Simulation summary

Calculations on Al3PAs2 (No. 119) (+2.4% uniaxial deformation along [001]) with PET-OMat-S (machine-learned potential) yield a strain energy of 3.160 meV per atom and a σ (uniaxial, tension positive) of 1.921 GPa.
With PBEsol, we obtain for Li3AlH6 (R-3) (+1% uniaxial strain along [0001]) a CBM effective mass of 0.62 m_e.
With rev-vdW-DF2, we obtain for ZnCu2SnO4 (P4mm) an atomic volume of 13.9 Å³/atom.
Calculations on Pb2NbTiO6 (R3m) with r²SCAN+rVV10 yield a DOS near EF (about ±0.2 eV) of 0.264 states/eV per atom.
With HSE06@PBE, we obtain for cubic perovskite cesium cadmium fluoride (No. 221) (under biaxial strain of +2% in the (001) plane) a calculated minimum direct band gap of 6.422 eV.
With r2SCAN, we obtain for In8TeSSe6 (No. 8) ((100)-plane biaxial strain: +1.6%, cell clamped out of plane) a CBM effective mass of 0.11 m_e.
Calculations on Sr5Co2V3O14 (No. 164) with PBE+U yield a lattice parameter along the a axis of 5.713 Å and a cell length c of 11.75 Å.
With optB88-vdW, we obtain for WMoTe4 (Pmma) an E_f of -0.13 eV/atom.
With PBEsol, we obtain for MgCd3Cu2O6 (No. 156) (under biaxial strain of -0.8% in the (0001) plane) a DOS near EF (about ±0.4 eV) of 0.312 states/eV per atom, a strain energy of 0.910 meV per atom and a mean in-plane stress (negative in compression) of -1.092 GPa.
With revPBE, we obtain for tungsten mononitride (WN) (No. 186) (remark: doubtful: it includes the strain energy of another functional's geometry) an energy relative to the WC-type phase of -9.92 meV per atom.
Calculations on MoSSe (P-6m2) (+2% biaxial strain in the (0001) plane) with PBE+D3(BJ) (remark: doubtful) yield an average ε∞ of 14.08.
With PBE+U, we obtain for Eu3WC7 (Cmcm) a net magnetization of 1.97 μB/atom.